We ran r²SCAN+rVV10 on SO₃ (P2₁/c, no. 14) and found that its formation energy from the elements is -1.16 eV/atom. Experimentally, it has a formation enthalpy of -105.92 kcal/mol (β, 298 K).
We ran r2SCAN meta-GGA on BiCd₂O₂(AsO₄) (Cmc2₁, no. 36) and found that its formation energy from the elements is -1.40 eV/atom.